DFT-PBEsol gives a neutral N vacancy in Hf3ZrCN3 [Pm-3m] (32-atom cell) an electronic density of states near the Fermi level (within about 0.4 eV) of 0.289 states/eV per atom. DFT-PBEsol predicts that W substituting for Ta in HfTa2Nb2C5 [R-3m] (1 in 8) has an electronic density of states near the Fermi level (within about 0.4 eV) of 0.295 states/eV per atom. hybrid DFT (HSE06) predicts that AlGaIn4Sb6 [C2] has an electronic density of states near the Fermi level (within about 0.4 eV) of 0.346 states/eV per atom. r²SCAN+SOC gives substitutional Si on the Al site (SiAl) (10-fold site) in Al5Ni [I4/mcm] (site fraction 1/40) an electronic density of states near the Fermi level (within about 0.4 eV) of 0.273 states/eV per atom. MN15-L gives Sn3TaSSe7 [Pm] an electronic density of states near the Fermi level (within about 0.4 eV) of 0.179 states/eV per atom. DFT (LDA) predicts that hR24-WB3 has an electronic density of states near the Fermi level (within about 0.4 eV) of 0.098 states/eV per atom. HSEsol predicts that a neutral Sn vacancy (VSn) in SnGaRu2Sc4 [R-3m] (cell size N_atoms = 32) has an electronic density of states near the Fermi level (within about 0.4 eV) of 0.388 states/eV per atom. DFT-PBEsol predicts that substitutional In on the Ga site (InGa) in B2 GaCo (site fraction 1/16) has an electronic density of states near the Fermi level (within about 0.4 eV) of 0.633 states/eV per atom. rev-vdW-DF2 predicts that a neutral Se vacancy (VSe) (site 1 of 4) in MoNb2TaSe8 [Pmm2] (cell size N_atoms = 24) has an electronic density of states near the Fermi level (within about 0.4 eV) of 0.506 states/eV per atom. DFT (LDA) gives AlSc2Si2 [P4/mbm] an electronic density of states near the Fermi level (within about 0.4 eV) of 0.374 states/eV per atom. r²SCAN+D3(BJ) gives substitutional Sb on the S site (SbS) (next to 3 Nb) in PtNbS4 [P-3m1] (site fraction 1/16) an electronic density of states near the Fermi level (within about 0.4 eV) of 0.312 states/eV per atom. HSE06+D3(BJ) predicts that 3R-TaSe2 [R3m] has an electronic density of states near the Fermi level (within about 0.4 eV) of 0.542 states/eV per atom.